Simulation summary

compound & symmetry & system & method & result & experimental value \\
\hline
Fe$_2$SSe & #187 & - & PBEsol & density 7.279 g/cm³; nearest-neighbor distance averaged over all atoms 2.307 Å; a-axis lattice constant 3.365 Å; c-axis lattice parameter 5.180 Å; average nearest-neighbor distance at the 8-coordinate Fe site 2.400 Å & - \\
Mg2TiGeSe6 & R3 & - & PBE & density 4.621 g/cm³; nearest-neighbor distance averaged over all atoms 2.573 Å; a-axis lattice constant 6.630 Å; c-axis lattice parameter 18.21 Å; average nearest-neighbor distance at the 4-coordinate Se site 2.667 Å & - \\
Mo$_2$Ru & #225 & - & PBE & density 9.123 g/cm³; nearest-neighbor distance averaged over all atoms 2.587 Å; a-axis lattice constant 5.975 Å; average nearest-neighbor distance at the 8-coordinate Ru site 2.587 Å & - \\
NaTaO$_3$ & #161 & - & PBEsol & density 7.058 g/cm³; a-axis lattice constant 5.492 Å; c-axis lattice parameter 13.61 Å; average nearest-neighbor distance at the 6-coordinate Ta site 1.981 Å & NaTaO3 (perovskite type, Pnma): density 7.119 g/cm³ (X-ray cell volume) \\
BaHf3O6 & P4/mmm & - & PBEsol & density 9.444 g/cm³; nearest-neighbor distance averaged over all atoms 2.175 Å; a-axis lattice constant 4.086 Å; c-axis lattice parameter 8.098 Å; mean radius of the first coordination shell around the hafnium site 2.403 Å & - \\
WSTe & #160 & - & PBE+D3(BJ) & density 9.246 g/cm³; nearest-neighbor distance averaged over all atoms 2.523 Å; a-axis lattice constant 3.326 Å; c-axis lattice parameter 19.31 Å; average nearest-neighbor distance at the 6-coordinate W site 2.572 Å & - \\
ZrSi2O6 & C222 & - & LDA & density 2.656 g/cm³; nearest-neighbor distance averaged over all atoms 1.651 Å; a-axis lattice constant 5.156 Å; lattice constant b 9.865 Å; c-axis lattice parameter 5.983 Å; average nearest-neighbor distance at the 4-coordinate Zr site 1.939 Å & - \\
Sn$_2$Zn$_3$SeTe$_4$ & #8 & - & PBEsol & density 5.870 g/cm³; nearest-neighbor distance averaged over all atoms 2.622 Å; a-axis lattice constant 22.09 Å; lattice constant b 4.188 Å; c-axis lattice parameter 6.358 Å; lattice angle β of the conventional cell 100.2 ° & - \\
LiH$_2$N & #138 & - & PBE+D3(BJ) & density 1.369 g/cm³; nearest-neighbor distance averaged over all atoms 1.291 Å; a-axis lattice constant 3.564 Å; c-axis lattice parameter 8.768 Å; shortest interatomic distance involving Li 2.069 Å & LiH2N (I-4): density 1.18 g/cm³ (given as specific gravity) \\
RhGe & #186 & - & PBE & density 7.044 g/cm³; nearest-neighbor distance averaged over all atoms 2.382 Å; a-axis lattice constant 3.719 Å; c-axis lattice parameter 6.910 Å; shortest interatomic distance involving Rh 2.382 Å & RhGe (Pnma): density 9.7 g/cm³ (experimental, not X-ray) \\
CuPbH$_3$ & #221 & - & PBEsol & density 8.930 g/cm³; nearest-neighbor distance averaged over all atoms 2.007 Å; a-axis lattice constant 3.706 Å; average nearest-neighbor distance at the 12-coordinate Pb site 2.621 Å & - \\
InGa$_5$Sb$_6$ & #8 & - & PBEsol & density 5.595 g/cm³; nearest-neighbor distance averaged over all atoms 2.656 Å; a-axis lattice constant 16.24 Å; lattice constant b 4.356 Å; c-axis lattice parameter 10.42 Å; lattice angle β of the conventional cell 105.9 ° & - \\
rock-salt ZrN & #225 & -2.4% uniaxial strain along [001] & PBE & density 7.318 g/cm³; nearest-neighbor distance averaged over all atoms 2.242 Å; minimum first-shell distance around N 2.242 Å; longest N bond length in the first coordination shell 2.308 Å; mean ε$_{trans}$ 0.468 % & unstrained ZrN (rocksalt, Fm-3m): density 7.3 g/cm³ (X-ray density) \\
Ru$_4$HfTiSi$_4$ & #123 & - & r²SCAN & density 8.133 g/cm³; nearest-neighbor distance averaged over all atoms 2.468 Å; a-axis lattice constant 4.063 Å; c-axis lattice parameter 9.187 Å; average nearest-neighbor distance at the 18-coordinate Ti site 3.115 Å & - \\
LiCdF$_3$ & #221 & - & PBE & density 3.400 g/cm³; nearest-neighbor distance averaged over all atoms 2.391 Å; a-axis lattice constant 4.416 Å; average nearest-neighbor distance at the 12-coordinate Li site 3.123 Å & - \\
YP$_2$ & #191 & - & PBEsol & density 4.623 g/cm³; nearest-neighbor distance averaged over all atoms 2.587 Å; a-axis lattice constant 4.114 Å; c-axis lattice parameter 3.697 Å; average nearest-neighbor distance at the 3-coordinate P site 2.375 Å & - \\